When a free-standing 1.14 nm thick (110) film of Cu (Fm-3m) (9 atomic layers, with 5.5 O atoms/nm² adsorbed in an ordered layer on the top face) is calculated with PBEsol on rescaled r²SCAN geometries (remark: not checked against measurements), the adsorption energy per O atom relative to ½ O2 (negative = bound, no ZPE) is -1.67 eV.